Computed values

With DFT-PBEsol, we obtain for Sb substituting for Se (next to 2 Mn) in CsGdMnSe3 in Cmcm (1 in 18) (remark: not the ground state) a lattice constant a of 4.170 Å, a lattice constant b of 15.95 Å, a lattice constant c of 11.03 Å, a mean distance from the doped site to its 2 nearest neighbours of 2.661 Å and a change in volume per atom of 1.409 %. With DFT-r2SCAN, we obtain for BaZnIn4 in Cmcm a lattice constant a of 4.686 Å, a lattice constant b of 18.15 Å, a lattice constant c of 7.631 Å, a density of 6.774 g/cm³, a mean distance to the nearest neighbour of 3.010 Å and a shortest distance between two atoms of 2.819 Å. With r2SCAN+D3(BJ), we obtain for a Te-for-Se substitution (TeSe) in AlSeAt in C2/m, #12 (1/12 substitution) a lattice constant a of 15.12 Å, a lattice constant b of 3.977 Å, a lattice constant c of 7.229 Å, a mean distance from the doped site to its 3 nearest neighbours of 2.656 Å and a change in volume per atom of 1.232 %. Calculations on a Zn-for-Cd substitution (ZnCd) (site 4 of 4) in Cd4Hg2Se5Te in P3m1, #156 (1/16 substitution) with DFT-r2SCAN yield a lattice constant a of 4.384 Å, a lattice constant c of 21.51 Å, a mean distance from the doped site to its 4 nearest neighbours of 2.510 Å and a change in volume per atom of -0.962 %. Calculations on a (001)-oriented film of Ir6NiGa5 (approximately 13 Å thick, {110} in cubic notation) with DFT-PBEsol yield a lattice constant a of 4.233 Å, a lattice constant b of 6.000 Å, a mean distance to the nearest neighbour of 2.538 Å and a height between the outermost atoms of 11.20 Å. With DFT-r2SCAN, we obtain for TaNb4Cu4Si4 in I4/m, #87 a lattice constant a of 10.16 Å and a lattice constant c of 3.593 Å. With DFT-PBEsol, we obtain for Co4Pt5Ni4 in P-1, #2 a lattice constant a of 3.655 Å, a lattice constant b of 6.888 Å and a lattice constant c of 6.889 Å. With DFT-PBEsol, we obtain for a Br-for-Se substitution (BrSe) in Bi3Te2Se2 in C2/m, #12 (doped with 16.7% bromine) a lattice constant a of 14.10 Å, a lattice constant b of 4.422 Å, a lattice constant c of 7.356 Å, a mean distance from the doped site to its 5 nearest neighbours of 3.181 Å and a change in volume per atom of 1.308 %. Calculations on Al4CN2O in I-42m, #121 with DFT-r2SCAN yield a lattice constant a of 4.393 Å and a lattice constant c of 8.953 Å. With DFT-PBEsol, we obtain for Ge8SSe2Te5 in P1, #1 a lattice constant a of 4.164 Å, a lattice constant b of 7.024 Å and a lattice constant c of 14.12 Å. With DFT-r2SCAN, we obtain for an Al-for-Cd substitution (AlCd) in Pb3CdSeTe3 in Pmmm, #47 (1/4 substitution) a lattice constant a of 4.433 Å, a lattice constant b of 6.402 Å, a lattice constant c of 8.938 Å, a mean distance from the doped site to its 6 nearest neighbours of 2.911 Å and a change in volume per atom of -0.261 %. Calculations on pentatitanium trisilicide (Ti5Si3) in I4/mcm, #140 with DFT-r2SCAN yield a lattice constant a of 6.542 Å and a lattice constant c of 11.44 Å.